{"compound": "insertion reaction MoO2Cl2 + SiF2 → MoO2(SiClF2)Cl in the gas phase", "method": "CCSD(T)//ωB97X-D3(BJ)", "remark": "the same calculation in ωB97M-V missed its lab check on transition metals' reaction enthalpies; a species has a lower, rearranged form", "heat of reaction ΔH at 298 K [kJ/mol]": -106.4}
{"compound": "Al", "space_group": "Fm-3m, cubic", "system": "freestanding 2.99 nm (100) film, 15 atomic layers thick, [001] transport direction, T = 300 K", "method": "PBEsol on rescaled r2SCAN geometries", "remark": "not checked against measurements", "G_ball/W [G₀/nm]": 54.6, "ballistic electrical conductance divided by cross-section area [×10¹⁵ S/m²]": 1.40, "area-normalized ballistic conductance relative to bulk": 0.907, "bulk-normalized conductivity (CRTA, same τ as bulk)": 0.866}
{"compound": "InGaZnO4 with an amorphous structure", "system": "O atom (neighbours Zn at 1.90 Å (which has 3 O), In at 2.05 Å (5 O), In at 2.23 Å (6 O); 2.97 Å from the defect) at an O vacancy (charge +1; the missing O was bonded to 1 Ga and 3 Zn; nearest metals Zn at 1.8 Å, Zn at 1.9 Å, Zn at 2.6 Å, Ga at 3.0 Å and In at 3.4 Å)", "method": "r²SCAN", "remark": "not checked against measurements; a learned potential made the glass; this form is never the stable one in HSE06", "¹⁷O a_iso [MHz]": -47.7, "principal value of A(¹⁷O) with the smallest magnitude [MHz]": -31.5, "oxygen-17 principal hyperfine parameter A of intermediate magnitude [MHz]": -32.0, "principal ¹⁷O HFCC (largest in magnitude) [MHz]": -79.7}
{"compound": "a-In–Ga–Zn–O with cation ratio In:Ga:Zn = 2:1:2", "system": "O atom (of a hydroxyl; neighbours In at 2.21 Å (which has 6 O), In at 2.32 Å (6 O), In at 2.34 Å (5 O); H at 0.993 Å; 0.99 Å from the defect) at interstitial H (charge +1; as a hydroxyl; nearest metals In at 2.5 Å, Ga at 2.7 Å, In at 2.7 Å, In at 2.9 Å and Ga at 2.9 Å), broadening width 1 eV, energies corrected to reproduce the experimental peak in ZnO", "method": "r2SCAN with a full core hole", "remark": "not checked against measurements; a learned potential made the glass", "oxygen K-edge photoabsorption cross section at peak 1 of 2 [Mb]": 1.01, "σ_abs at O K-edge peak 2 of 2 [Mb]": 1.30}
{"compound": "gas-phase dissociation SnMe2(OH)2 → SnMe(OH)2 + CH3", "method": "r2SCAN-D4//ωB97X-D3(BJ)", "remark": "not checked against measurements", "bond cleavage energy at 0 K [eV]": 2.57}
{"compound": "titanium–niobium neutral-atom pair in isolation", "system": "lowest state identified, spin-unrestricted SCF", "method": "scalar-relativistic r2SCAN", "number of excess majority-spin electrons at a distance of 1.2 Å": 1, "number of excess majority-spin electrons at a distance of 1.3 Å": 1, "number of excess majority-spin electrons at a distance of 1.4 Å": 1, "number of excess majority-spin electrons at a distance of 1.5 Å": 1, "number of excess majority-spin electrons at a distance of 1.8 Å": 3, "number of excess majority-spin electrons at a distance of 2 Å": 3}
{"compound": "amorphous Ta2O5 with a surface OH concentration of 4.7 × 10¹⁴ cm⁻²", "system": "etch step *Ta + *OH + HF(g) → *Ta-F + H2O(g) (HF turning OH into H2O), at a site with one Ta that starts bonded to O at 1.88, O at 1.93, O at 1.98, O at 2.01, O at 2.02 and O at 2.14 Å, 1.27 nm² cell", "method": "rev-vdW-DF2//r2SCAN+rVV10", "remark": "not checked against measurements; a better way to the gas may need less; a higher saddle may lie on the way; one patch of a glass that a learned potential made; the saddle covers only a later part of the step; the surface is metastable, as it has a lower form", "largest forward energy span between any two states of the reaction profile, including desorption [eV]": 1.25}
{"compound": "the gas-phase reaction SeH → Se + H", "method": "CCSD(T)//PBE0-D3(BJ)", "DH_298 (bond dissociation enthalpy) [kJ/mol]": 311.1}
{"compound": "gas-phase dissociative electron attachment e⁻ + GeH2(NMe2)2 → GeH(NMe2)2⁻ + H", "method": "PBE0-D3(BJ)//ωB97X-D3(BJ)", "remark": "not checked against measurements", "thermodynamic energy threshold E_thr at 0 K [eV]": 1.71}
{"compound": "Σ29 (423)[11-2] symmetric tilt grain boundary in diamond-cubic Ge", "method": "r²SCAN", "remark": "not checked against measurements; a lower structure may exist; the work of separation may be too high; may not be converged; may depend on the cell's size", "separation work [J/m^2]": 1.76}
{"compound": "a-In–Ga–Zn–O with cation ratio In:Ga:Zn = 2:1:1", "system": "O atom (bonded to 1 In and 2 Ga; 3.08 Å from the defect) at an O vacancy (charge 0; the missing O was bonded to 1 In, 1 Ga and 2 Zn; nearest metals In at 1.5 Å, Ga at 1.8 Å, Zn at 1.8 Å, Zn at 2.8 Å and Ga at 3.7 Å)", "method": "r²SCAN", "remark": "not checked against measurements; a learned potential made the glass; with the core hole its sign may differ", "O 1s binding energy shift in the initial-state approximation, relative to the O mean in the pristine film [eV]": 0.17, "change in the atom's initial-state O 1s binding energy on introducing the defect [eV]": 0.00}
{"compound": "Rh", "space_group": "Fm-3m, cubic", "system": "freestanding 3.04 nm (100) film, 16 atomic layers thick, [001] transport direction, T = 300 K", "method": "r²SCAN", "remark": "not checked against measurements", "ballistic Landauer conductance per unit width at μ − E_F = -0.2 eV [G₀/nm]": 72.4, "ballistic Landauer conductance per unit width at μ − E_F = -0.1 eV [G₀/nm]": 73.1, "ballistic Landauer conductance per unit width at μ − E_F = +0.1 eV [G₀/nm]": 73.8, "ballistic Landauer conductance per unit width at μ − E_F = +0.2 eV [G₀/nm]": 74.1}
{"compound": "H2* on Al-terminated RuAl(100) precovered with 7.4 Al*/nm²", "system": "1.07 nm² surface supercell", "method": "rev-vdW-DF2", "remark": "a stray imaginary mode, so a lower structure may lie near", "d(H–H) in the adsorbate [angstrom]": 0.76}
{"compound": "Fe", "space_group": "Im-3m, cubic", "system": "[100] tensile deformation with full transverse and shear relaxation", "method": "PBEsol", "minimum eigenvalue of the acoustic tensor at 16.2% tensile strain [GPa]": 13.4}
{"compound": "an interstitial O2 molecule in amorphous In-Ga-Zn oxide (In:Ga:Zn = 1:2:1)", "system": "charge -2, as a peroxide ion, with O bonded to Ga at 1.97 Å, Ga at 2.03 Å, and O bonded to Ga at 1.90 Å, Zn at 2.14 Å", "method": "r²SCAN", "remark": "a learned potential made the glass", "bond length d(O-O) [angstrom]": 1.471, "ω_max of the defect (harmonic, host fixed) [cm⁻¹]": 883, "mean Bader charge on those oxygen atoms [e]": -0.71}
{"compound": "amorphous GaZnO_x (Ga/Zn = 5/1)", "system": "O atom (neighbours Ga at 1.87 Å (which has 4 O), Ga at 1.91 Å (4 O), Ga at 1.93 Å (4 O); 1.81 Å from the defect) at an O vacancy (charge +2; the missing O was bonded to 2 Ga and 2 Zn; nearest metals Ga at 2.2 Å, Ga at 2.4 Å, Zn at 2.5 Å, Zn at 2.7 Å and Ga at 3.0 Å)", "method": "r²SCAN", "remark": "not checked against measurements; a learned potential made the glass; includes a lasting rearrangement of the glass; without the cell's charged background, about 0.2 eV higher per unit of positive charge; with the core hole its sign may differ", "O 1s binding energy shift in the initial-state approximation, relative to the O mean in the pristine film [eV]": 1.73, "change in the atom's initial-state O 1s binding energy on introducing the defect [eV]": 1.40}